{"compound": "Rb2CaZnF6", "space_group": "Fm-3m", "method": "r²SCAN shifted to the HSE06 gap", "onset of direct absorption at 10 per μm [eV]": 9.66, "direct absorption at 589 nm [per μm]": 0.00, "efficiency of an ideal solar cell 0.5 μm thick by direct absorption [%]": 0.0}
{"compound": "Fe₄ZrSb", "space_group": "No. 216", "method": "r2SCAN", "elastic constant (C11) [GPa]": 229, "elastic constant (C12) [GPa]": 114, "elastic constant (C44) [GPa]": 86.5}
{"compound": "VNbGeC", "space_group": "No. 164", "method": "r2SCAN", "unscreened plasma energy of free electrons [eV]": 4.33, "least unscreened plasma energy over polarisations [eV]": 3.81, "lowest plasmon [eV]": 21.50, "plasmonic quality −ε1/ε2 at 633 nm": 0.03, "sunlight absorbed by an opaque piece [%]": 42, "daylight through a 10 nm film [%]": 27}
{"compound": "Au₂Rb₄O", "space_group": "No. 139", "method": "HSE06", "calculated band gap [eV]": 1.30}
{"compound": "MoBiO₄F", "space_group": "No. 14", "method": "r2SCAN", "hole mass (at 8° from the normal to the bc plane) [m_e]": 1.5, "hole mass (at 8° from c) [m_e]": 2.2, "hole mass (along b) [m_e]": 11}
{"compound": "KCs₂BP₂", "space_group": "No. 12", "method": "r²SCAN + SOC", "valence spin splitting [meV]": 0.00, "valence spin splitting coefficient α [eV Å]": 0.00, "conduction spin splitting [meV]": 0.00, "conduction spin splitting coefficient α [eV Å]": 0.00}
{"compound": "ThCaB₈", "space_group": "No. 65", "method": "r2SCAN", "resistivity times mean free path along worst axis [×10⁻¹⁶ Ω m²]": 35.0}
{"compound": "PdRh₂CoSc₄", "space_group": "No. 166", "method": "r2SCAN", "elastic constant (C11) [GPa]": 202, "elastic constant (C12) [GPa]": 90.1, "elastic constant (C13) [GPa]": 89.4, "elastic constant (C33) [GPa]": 202, "elastic constant (C44) [GPa]": 55.1, "elastic constant (C14) [GPa]": -0.3}
{"compound": "LiSr3Bi2H", "space_group": "Pnma", "method": "r²SCAN+rVV10", "mean Bader charge (Li) [e]": 0.85, "mean Bader charge (Sr) [e]": 1.39, "mean Bader charge (Bi) [e]": -2.10, "mean Bader charge (H) [e]": -0.82}
{"compound": "Co₅LaSr₄O₁₅", "space_group": "No. 5", "method": "r²SCAN+U", "states at the Fermi level [per eV per atom]": 0.13}
{"compound": "MgSc₃C", "space_group": "No. 221", "method": "r2SCAN", "nearest neighbours (Sc–C) [Å]": 2.30, "nearest neighbours (Sc–Mg) [Å]": 3.26}
{"compound": "C14H20Br2O2", "space_group": "P21/c", "method": "r²SCAN + SOC", "r2SCAN gap with the coupling [eV]": 3.47}
{"compound": "LiK₂RbH₄", "space_group": "No. 63", "method": "HSE06", "calculated band gap [eV]": 4.34}
{"compound": "RhPd15Cu4", "space_group": "P4/mmm", "method": "r2SCAN", "plasma frequency [eV]": 5.17, "rms Fermi velocity [×10⁵ m/s]": 3.73, "resistivity times mean free path [×10⁻¹⁶ Ω m²]": 8.82, "lowest plasma frequency [eV]": 4.71, "highest plasma frequency [eV]": 5.39, "resistivity times mean free path along best axis [×10⁻¹⁶ Ω m²]": 8.03}
{"compound": "Zn₂Cu₅Ti", "space_group": "No. 139", "method": "r2SCAN", "states at the Fermi level [per eV per atom]": 0.30}
{"compound": "Ti₄NaO₈", "space_group": "No. 2", "method": "r²SCAN+U", "electron mass (along [01−1]) [m_e]": 5.9, "electron mass (at 20° from a) [m_e]": 15, "electron mass (at 19° from [111]) [m_e]": 18}